r2SCAN+U predicts that tetragonal NiBiSbO6 (space group P4_2nm, #102) has an electron density of states mass of 0.24 m_e, an effective density of conduction states at 300 K of 2.9e+18 per cm³, a distance to the next conduction band of its spin of 1.67 eV, a hole mass of 8.9 m_e, a hole density of states mass of 14 m_e and an effective density of valence states at 300 K of 1.3e+21 per cm³.

r2SCAN gives Na3Si3N5 (space group P-1) an electron density of states mass of 0.43 m_e, an effective density of conduction states at 300 K of 7.1e+18 per cm³, a distance to the next conduction band of 1.59 eV, a hole mass of 3.0 m_e, a hole density of states mass of 4.9 m_e and an effective density of valence states at 300 K of 2.7e+20 per cm³.

r2SCAN+rVV10 gives rhombohedral Be2BaTl2F8 (space group R-3m, #166) an electron density of states mass of 3.9 m_e, an effective density of conduction states at 300 K of 1.9e+20 per cm³, a distance to the next conduction band of 0.61 eV, a hole mass of 4.2 m_e, a hole density of states mass of 17 m_e and an effective density of valence states at 300 K of 1.8e+21 per cm³.

r2SCAN+rVV10 predicts that orthorhombic Mg2BaAs2 (space group Fddd, #70) has an electron density of states mass of 0.40 m_e, an effective density of conduction states at 300 K of 6.2e+18 per cm³, a distance to the next conduction band of 0.75 eV, a hole mass of 0.58 m_e, a hole density of states mass of 1.3 m_e and an effective density of valence states at 300 K of 3.6e+19 per cm³.

r2SCAN+rVV10 predicts that monoclinic C12H24S4 (space group P2_1, #4) has an electron density of states mass of 10 m_e, an effective density of conduction states at 300 K of 8.2e+20 per cm³, a distance to the next conduction band of 0.00 eV, a hole mass of 11 m_e, a hole density of states mass of 11 m_e and an effective density of valence states at 300 K of 9.3e+20 per cm³.

r2SCAN gives orthorhombic ordered Na0.75Li0.25H (space group Cmmm, #65) an electron density of states mass of 0.77 m_e, an effective density of conduction states at 300 K of 1.7e+19 per cm³, a distance to the next conduction band of 0.25 eV, a hole mass of 1.2 m_e, a hole density of states mass of 1.5 m_e and an effective density of valence states at 300 K of 4.4e+19 per cm³.

r2SCAN+rVV10 gives cubic AgCs2SbI6 (space group Fm-3m, #225) an electron density of states mass of 0.51 m_e, an effective density of conduction states at 300 K of 9.3e+18 per cm³, a distance to the next conduction band of 2.36 eV, a hole mass of 0.32 m_e, a hole density of states mass of 0.91 m_e and an effective density of valence states at 300 K of 2.2e+19 per cm³.

r2SCAN+rVV10 gives rhombohedral NbCs3OS3 (space group R3m, #160) an electron density of states mass of 3.3 m_e, an effective density of conduction states at 300 K of 1.5e+20 per cm³, a distance to the next conduction band of 0.00 eV, a hole mass of 2.2 m_e, a hole density of states mass of 2.1 m_e and an effective density of valence states at 300 K of 7.6e+19 per cm³.

r2SCAN+U gives Fr2CeCuCl6 (space group Fm-3m) an electron density of states mass of 12 m_e, an effective density of conduction states at 300 K of 1e+21 per cm³, a distance to the next conduction band of its spin of 0.00 eV, a distance to the conduction bottom of the other spin of 0.90 eV, a hole mass of 3.5 m_e and a hole density of states mass of 16 m_e.

r2SCAN predicts that orthorhombic AgYF4 (space group Pnma, #62) has an electron density of states mass of 0.69 m_e, an effective density of conduction states at 300 K of 1.4e+19 per cm³, a distance to the next conduction band of 0.18 eV, a hole mass of 5.6 m_e, a hole density of states mass of 8.3 m_e and an effective density of valence states at 300 K of 6e+20 per cm³.

r2SCAN+rVV10 gives triclinic AuO2F4 (space group P-1, #2) an electron density of states mass of 2.8 m_e, an effective density of conduction states at 300 K of 1.2e+20 per cm³, a distance to the next conduction band of its spin of 2.62 eV, a distance to the conduction bottom of the other spin of 1.11 eV, a hole mass of 2.7 m_e and a hole density of states mass of 5.0 m_e.

r2SCAN+rVV10 predicts that monoclinic UAg2Rb2Se4 (space group C2/m, #12) has an electron density of states mass of 7.4 m_e, an effective density of conduction states at 300 K of 5.1e+20 per cm³, a distance to the next conduction band of its spin of 0.13 eV, a hole mass of 2.1 m_e, a hole density of states mass of 4.1 m_e and an effective density of valence states at 300 K of 2e+20 per cm³.

r2SCAN gives rhombohedral HfSrO3 (space group R-3c, #167) an electron density of states mass of 0.74 m_e, an effective density of conduction states at 300 K of 1.6e+19 per cm³, a distance to the next conduction band of 0.08 eV, a hole mass of 2.8 m_e, a hole density of states mass of 7.1 m_e and an effective density of valence states at 300 K of 4.8e+20 per cm³.

r2SCAN+rVV10 gives orthorhombic Li2RbSb (space group Pmmn, #59) an electron density of states mass of 0.29 m_e, an effective density of conduction states at 300 K of 3.9e+18 per cm³, a distance to the next conduction band of 0.61 eV, a hole mass of 0.46 m_e, a hole density of states mass of 1.0 m_e and an effective density of valence states at 300 K of 2.6e+19 per cm³.

r2SCAN+rVV10 predicts that orthorhombic FrB3H8 (space group Cmcm, #63) has an electron density of states mass of 1.3 m_e, an effective density of conduction states at 300 K of 3.7e+19 per cm³, a distance to the next conduction band of 0.14 eV, a hole mass of 3.1 m_e, a hole density of states mass of 10 m_e and an effective density of valence states at 300 K of 8.5e+20 per cm³.

r2SCAN+rVV10 predicts that triclinic C3H7O8Yb (space group P-1, #2) has an electron density of states mass of 20 m_e, an effective density of conduction states at 300 K of 2.2e+21 per cm³, a distance to the next conduction band of its spin of 0.00 eV, a distance to the conduction bottom of the other spin of 4.12 eV, a hole mass of 47 m_e and a hole density of states mass of 17 m_e.

r2SCAN+rVV10 predicts that monoclinic C5H10N2O6 (space group P2_1, #4) has an electron density of states mass of 21 m_e, an effective density of conduction states at 300 K of 2.4e+21 per cm³, a distance to the next conduction band of 0.00 eV, a hole mass of 10 m_e, a hole density of states mass of 9.6 m_e and an effective density of valence states at 300 K of 7.4e+20 per cm³.

r2SCAN gives Sc2(HPO3)3 (space group P63/m) an electron density of states mass of 2.8 m_e, an effective density of conduction states at 300 K of 1.2e+20 per cm³, a distance to the next conduction band of 0.10 eV, a hole mass of 21 m_e, a hole density of states mass of 26 m_e and an effective density of valence states at 300 K of 3.4e+21 per cm³.

r2SCAN+rVV10 predicts that orthorhombic Cs3Ge2Br4Cl3 (space group Imm2, #44) has an electron density of states mass of 0.95 m_e, an effective density of conduction states at 300 K of 2.3e+19 per cm³, a distance to the next conduction band of 0.06 eV, a hole mass of 0.20 m_e, a hole density of states mass of 0.54 m_e and an effective density of valence states at 300 K of 9.9e+18 per cm³.

r2SCAN gives orthorhombic CuGd2RbSeS3 (space group Cmcm, #63) an electron density of states mass of 1.3 m_e, an effective density of conduction states at 300 K of 3.6e+19 per cm³, a distance to the next conduction band of its spin of 0.00 eV, a hole mass of 0.97 m_e, a hole density of states mass of 1.6 m_e and an effective density of valence states at 300 K of 4.9e+19 per cm³.

r2SCAN+rVV10 gives CsK2AlAs2 (space group Ibam) an electron density of states mass of 0.22 m_e, an effective density of conduction states at 300 K of 2.6e+18 per cm³, a distance to the next conduction band of 1.11 eV, a hole mass of 0.81 m_e, a hole density of states mass of 1.0 m_e and an effective density of valence states at 300 K of 2.5e+19 per cm³.

r2SCAN gives triclinic Pd2Li6O7 (space group P-1, #2) an electron density of states mass of 7.1 m_e, an effective density of conduction states at 300 K of 4.8e+20 per cm³, a distance to the next conduction band of 0.64 eV, a hole mass of 2.8 m_e, a hole density of states mass of 3.0 m_e and an effective density of valence states at 300 K of 1.3e+20 per cm³.

r2SCAN+rVV10 predicts that monoclinic C5H6O7U (space group P2_1, #4) has an electron density of states mass of 27 m_e, an effective density of conduction states at 300 K of 3.6e+21 per cm³, a distance to the next conduction band of 0.00 eV, a hole mass of 15 m_e, a hole mass within layers of 12 m_e and a hole density of states mass of 14 m_e.

r2SCAN predicts that NaBi(CO3)2 (space group Pmc21) has an electron density of states mass of 1.6 m_e, an effective density of conduction states at 300 K of 5e+19 per cm³, a distance to the next conduction band of 0.16 eV, a hole mass of 4.3 m_e, a hole density of states mass of 5.2 m_e and an effective density of valence states at 300 K of 3e+20 per cm³.